Crystal; Symmetry; Functional; Result; measured
LaCu2Si2; I4/mmm; r2SCAN; "density ρ 6.23 g/cc; energy relative to competing phases 168 meV per atom; cohesive energy per atom 4.66 eV per atom; electronic density of states at the Fermi level N(EF) 0.40 per eV per atom"; -
LuAgCd2Se4; P3m1, no. 156; r²SCAN+rVV10; "density ρ 6.38 g/cc; energy relative to competing phases 35 meV per atom; cohesive energy per atom 3.65 eV per atom"; -
Ta3SbS4Cl2; C2/m; optB86b-vdW; "density ρ 6.95 g/cc; energy relative to competing phases 42 meV per atom; electronic density of states at the Fermi level N(EF) 0.03 per eV per atom"; -
defect chalcopyrite CdGa2Te4; -; r2SCAN; "density ρ 5.51 g/cc; energy relative to competing phases -17 meV per atom; cohesive energy per atom 2.73 eV per atom"; density 5.77 g/cm³ (defect chalcopyrite)
Li2CdOCl2; Cmc21; r2SCAN; "density ρ 3.21 g/cc; energy relative to competing phases 45 meV per atom; cohesive energy per atom 3.36 eV per atom"; -
Nb2MoCN2; Amm2, no. 38; r2SCAN; "density ρ 7.80 g/cc; energy relative to competing phases 103 meV per atom; cohesive energy per atom 6.79 eV per atom; electronic density of states at the Fermi level N(EF) 0.19 per eV per atom"; -
RbTa3Te3; P2_1/m, no. 11; r²SCAN+rVV10; "density ρ 8.27 g/cc; energy relative to competing phases 9 meV per atom; cohesive energy per atom 5.31 eV per atom; electronic density of states at the Fermi level N(EF) 0.50 per eV per atom"; -
NaCaSb; F-43m, no. 216; r2SCAN; "density ρ 3.08 g/cc; energy relative to competing phases 6 meV per atom; cohesive energy per atom 2.86 eV per atom"; -